Simulation summary

amorphous InGaZnO4, O atom (bonded to 1 In, 2 Ga and 1 Zn; 3.75 Å from the defect) at interstitial H (charge -1; as a hydroxyl; nearest metals Ga at 2.3 Å, Ga at 2.4 Å, Zn at 2.4 Å, In at 2.6 Å and Zn at 2.7 Å) | DFT-r2SCAN (remark: not checked against measurements; a learned potential made the glass; it may ionize in a larger cell; metals trap two of the electrons, and in HSE06 such forms are almost never as stable as charge +1; includes a lasting rearrangement of the glass; without the cell's charged background, about 0.2 eV higher per unit of positive charge; with the core hole its sign may differ) | O 1s XPS binding energy shift (initial-state approximation) referenced to the mean of all O sites in the defect-free film 0.34 eV | initial-state ΔBE(O 1s) vs. the same atom without the defect -0.21 eV